Calculated properties

When the reaction Ru(PhEt)(chd)* → Ru(cyclo[CH2CHCHCHCHCH])(PhEt)* + H* on Ru(10-15) precovered with 5.9 NH per nm² (1.69 nm² cell, PhEt: ethylbenzene, chd: 1,3-cyclohexadiene) is calculated with r2SCAN+rVV10//rev-vdW-DF2 (remark: the same calculation in rev-vdW-DF2 missed its lab check on clean surfaces' barriers; a bond is so stretched that an adsorbate may be little more than its pieces; the layer rearranges into a higher form than its reference, and a lower one may exist; an adsorbate's ring lies on the surface, and has nearly left its metal; it may split as it lands; the barrier may be far too high, as the path may not begin at the reactant's lowest pose; the search may have missed a lower arrangement of the layer; the barrier may be too low, as DFT didn't follow the whole path), the energy barrier for the surface reaction from the adsorbed initial state is 0.61 eV.
We ran r2SCAN+rVV10//rev-vdW-DF2 on the surface reaction CCO_ads → C2_ads + O_ads on Rh(111) with 3.0 × 10¹⁴ cm⁻² of preadsorbed CHC (surface cell area 1.01 nm²) (remark: the same calculation in rev-vdW-DF2 missed its lab check on clean surfaces' barriers; the slab's lower magnetic state isn't used) and found that its energy barrier for the surface reaction from the adsorbed initial state is 2.78 eV, its reverse Ea relative to isolated adsorbed products is 1.69 eV and its ETS(covered) − ETS(clean), both relative to the gas phase is 0.28 eV.
We ran RPBE//rev-vdW-DF2 on the reaction AlH2(Cp)* → AlH(Cp)* + H* on Al-terminated NiAl(100) (remark: an adsorbate's ring lies on the surface, and has nearly left its metal) and found that its energy barrier for the surface reaction from the adsorbed initial state is 0.68 eV.
We ran optB88-vdW//rev-vdW-DF2 on the reaction H2* → 2 H* on Si-terminated NiSi2(111) precovered with 7.8 H per nm² (surface cell area 1.15 nm²) (remark: the same calculation in rev-vdW-DF2 missed its lab check on clean surfaces' barriers; DFT didn't follow the whole path) and found that its energy barrier for the surface reaction from the adsorbed initial state is 1.17 eV, its reverse Ea relative to isolated adsorbed products is 0.84 eV, its energy of the activated complex relative to the reactant in the gas phase is 1.11 eV and its ETS(covered) − ETS(clean), both relative to the gas phase is 0.35 eV.
When the reaction Ir(C2H4)(Cp)* → Ir(C2H4)* + (Cp)* on Ir(111) is calculated with rev-vdW-DF2 (remark: this method missed its lab check; an adsorbate's ring lies on the surface, and has nearly left its metal), the energy barrier for the surface reaction from the adsorbed initial state is 0.35 eV.
We ran optB88-vdW//rev-vdW-DF2 on H2O2(a) → OOH(a) + H(a) on the Mo(110) surface with a preadsorbed chlorine density of 8.9 atoms/nm² (surface cell area 1.12 nm²) (remark: the same calculation in rev-vdW-DF2 missed its lab check on clean surfaces' barriers; an adsorbed state may be short-lived; only a state on top of the layer, and a chemisorbed one may have been missed; only an estimate, as no saddle converged; a reactant or product has no intact minimum) and found that its energy barrier for the surface reaction from the adsorbed initial state is 1.08 eV.
We ran RPBE//rev-vdW-DF2 on the surface dissociation step CH3CH(CH)N* + * → CH3C(CH)N* + H* on Co/Si-terminated CoSi2(110) and found that its energy barrier for the surface reaction from the adsorbed initial state is 0.70 eV.
When the reaction Ru(acac)2(CO)2* → Ru(acac)2(CO)* + CO* on Al-terminated RuAl(100) precovered with 22.3 Ru per nm² (1.61 nm² cell, acac: acetylacetonate) is calculated with r2SCAN+rVV10//rev-vdW-DF2 (remark: the same calculation in rev-vdW-DF2 missed its lab check on clean surfaces' barriers; may include the slab's own magnetism; the program warned about an electronic state; the search may have missed a lower arrangement of the layer), the energy barrier for the surface reaction from the adsorbed initial state is 1.19 eV and the energy of the activated complex relative to the reactant in the gas phase is -4.35 eV.